At the MACE-MPA-0 (machine-learned potential) level, triclinic ordered Si₀.₇₅Ge₀.₂₅O₂ (P1) shows a formation energy of -2.64 eV/atom. At the DFT (LDA) level, trigonal Cd₃SSeTe (P3m1) (remark: doubtful: it includes the strain energy of another functional's geometry) shows a formation energy of -0.45 eV/atom. At the PET-OMat-S (machine-learned potential) level, tetragonal TaNbN (P4/nmm) shows a formation energy of -0.72 eV/atom. According to PBE+D3(BJ), trigonal Nb₂W₂S₅Se₃ (P3m1) has a formation energy of -0.91 eV/atom. According to PBE+D3, rhombohedral InGaSeTe (R3m) (remark: doubtful: it includes the strain energy of another functional's geometry) has a formation energy of -0.46 eV/atom. At the DFT (LDA) level, tetragonal SrPd₂As₂ (I4/mmm) (remark: doubtful: it includes the strain energy of another functional's geometry) shows a formation energy of -0.80 eV/atom. At the PET-MAD-S 1.6 (machine-learned potential) level, Cs2CdHgBr6 (P-3m1) shows a formation energy of -1.46 eV/atom. At the DFT-r2SCAN level, Pb3C2Ge (P3m1) (remark: doubtful: it includes the strain energy of another functional's geometry) shows a formation energy of 1.14 eV/atom. At the MACE-MPA-0 (machine-learned potential) level, rhombohedral MgZnSiGeO₆ (R3) shows a formation energy of -2.28 eV/atom. At the PBE+D3(BJ) level, an ultrathin sheet of trigonal Pt₃Se₄Te₂ (P3m1) (1 layer) shows a formation energy of -0.30 eV/atom. According to DFT (LDA), In6Sb3PAs2 (P3m1) has a formation energy of -0.12 eV/atom. According to DFT-PBE, KIn3 (Fm-3m) (remark: doubtful: it includes the strain energy of another functional's geometry) has a formation energy of -0.01 eV/atom. At the PBE+D3(BJ) level, an ultrathin sheet of monoclinic ordered SnS₁.₈Se₀.₂ (Cm) (1 layer) shows a formation energy of -0.43 eV/atom. According to DFT-r2SCAN, InTaS2Se2 (P21/c) has a formation energy of -0.64 eV/atom. According to MACE-MPA-0 (machine-learned potential), monoclinic TiGeN₂O (Cc) has a formation energy of -1.23 eV/atom. At the DFT-PBEsol level, wurtzite ZnO (remark: doubtful: it includes the strain energy of another functional's geometry) shows a formation energy of -1.48 eV/atom. In experiments on it, the formation enthalpy is -84.4 kcal/mol (298 K).